First-principles data

Ta2NbC3 (space group P-3m1) | PET-OMAD-S (machine-learned potential) | lowest optical phonon frequency at Γ (imaginary shown as negative): 87.26 cm-1
orthorhombic Ag₂CdGeSe₂Te₂ (space group Fmm2) | DFT (r2SCAN) | lowest optical phonon frequency at Γ (imaginary shown as negative): 22.30 cm-1
rhombohedral Zr₂VSe₆ (space group R-3) | rVV10 | lowest optical phonon frequency at Γ (imaginary shown as negative): 66.63 cm-1
hexagonal Mg₆In₂Ga (space group P-62m) | PET-OMat-S (machine-learned potential) | lowest optical phonon frequency at Γ (imaginary shown as negative): 48.38 cm-1
monoclinic Sr₂Zr₃O₈ (space group C2/m) | DFT (PBEsol) | lowest optical phonon frequency at Γ (imaginary shown as negative): 104.6 cm-1
cubic LiTaRuSi (space group F-43m) | DFT (PBEsol) | lowest optical phonon frequency at Γ (imaginary shown as negative): 212.4 cm-1
Fe2Pd3Au (space group P4/mmm) | PET-OMat-S (machine-learned potential) | lowest optical phonon frequency at Γ (imaginary shown as negative): 61.14 cm-1
rhombohedral HgZn₄S₃Te₂ (space group R3m) | Stillinger-Weber (force field) | lowest optical phonon frequency at Γ (imaginary shown as negative): 37.58 cm-1